Simulation summary

Formula; Symmetry; Method; Remark; Result
Ti2FeIr2CuGa2; I222, no. 23; optPBE-vdW; -; density of states within about 0.4 eV of the Fermi energy 0.380 states/eV per atom
Kr; Im-3m, no. 229; SCAN; doubtful; hole conductivity effective mass (directional harmonic mean) 2.960 m_0
Ti3Ni3GeSi2; Imm2, no. 44; r2SCAN meta-GGA; -; "crystallographic density Dx 5.751 g/cm^3; mean nearest-neighbour (NN) spacing 2.384 Å; a-axis length 3.937 Å; b-axis length 11.81 Å; cell parameter along the c axis 5.569 Å; average distance from the Ni site to its 8 nearest neighbors 2.411 Å"
BaInCuTe2Se; Cmc21, no. 36; HSE06 hybrid DFT; -; calculated direct gap Eg,dir 0.286 eV